Computed values

Zr3Si2As4 [Pnma] was studied in r²SCAN, where its density equals 6.30 g/cm³, its energy above competing phases equals 40 meV/atom, its cohesive energy equals 5.09 eV/atom and its states at Fermi level equals 0.26 per eV per atom.
Within r²SCAN, In2Zr6C(101) [Fm-3m] is found to have a surface energy of 1.50 J/m2.
Ni2BaK2TeO9 [P6_3/mmc] was studied in r²SCAN+U, where its volume equals 14.2 Å³/atom.
Ru14B9 [P-6] was studied in r²SCAN, where its volume equals 10.9 Å³/atom.